DFT results

| Crystal | Symmetry | Theory | Result |
|---|---|---|---|
| LaNi$_{2}$Ga | R$\bar{3}$m | r2SCAN | V/N 18.2 Å^3/atom |
| Ti$_{2}$Ni$_{2}$Ga | P4$_{2}$/mnm | r2SCAN | ε$_{1}$ at 633 nm -3.0; imaginary part of the dielectric function at 633 nm 32 |